formula	symmetry	case	theory	remark	average electron effective mass [m_e]
post-aragonite CaCO3	Pmmn, no. 59	under 8 GPa	DFT (PBEsol)	doubtful	1.74